{"compound": "amorphous Al2O3 with 7.2 F per nm²", "system": "surface Al atom (bonded to F and 3 O; 1.6 Å below the adsorbate-free surface's top heavy atom) beside intact adsorbed HCl, coverage 0.90 per nm²", "method": "PBEsol ΔSCF on r2SCAN+rVV10 geometries", "remark": "its lab check passed, but had no case like this; one small patch, and a learned potential made the glass; the surface is metastable, as it has a lower form; a bond of the surface opens", "XPS chemical shift of Al 2p3/2 from the substrate component [eV]": -0.14}